CoFeF4 in Pnc2 was studied in r2SCAN+U, where its formation energy from the elements equals -2.43 eV atom⁻¹.
BrClO₂Sr₂Zn in I4mm was studied in DFT (r2SCAN), where its electric field gradient (EFG) Vzz at chlorine nuclei equals 0.51 ×10²¹ V/m², its EFG asymmetry (Cl) equals 0.00, its size of the Cl NMR quadrupolar coupling CQ equals 1.00 MHz and its highest nuclear quadrupole resonance frequency of chlorine equals 0.500 MHz.
CrI₈Li₅ in Cmmm was studied in r2SCAN+U+rVV10, where its hole effective mass along the b axis equals 1.3 m0, its mh* along a equals 1.4 m0 and its hole eff. mass (c direction) equals 2.3 m0.
Cu₃Pt₂Sc₄ in P3̄m1 was studied in DFT (r2SCAN), where its computed Eg equals 0.00 eV.